Crystal; System; Functional; Remark; Most stable charge state for EF at the valence band maximum of orthorhombic Hf₀.₅Zr₀.₅O₂ [e]; Lowest-formation-energy charge state at the CBM of orthorhombic Hf₀.₅Zr₀.₅O₂ [e]
near-interface V_O–H defect in the o-Hf₀.₅Zr₀.₅O₂(100)/a-SiO₂ stack; 0.3 Å deep in the o-phase Hf₀.₅Zr₀.₅O₂, relative to interface 2; HISS; "one site in one model; shallow levels aren't counted; the passivant doesn't stay bonded at the defect; a nearby site is lower; a lower state of another sort isn't counted; includes a wider rearrangement of the stack; its depth differs with its charge"; 3; 1
an O vacancy near the interface of orthorhombic Hf0.5Zr0.5O2(100) on amorphous Al2O3; 0.7 Å into the amorphous Al2O3 from interface 1; HSE06; "one site in one model; shallow levels aren't counted; a lower structure may be missing"; 2; 0.00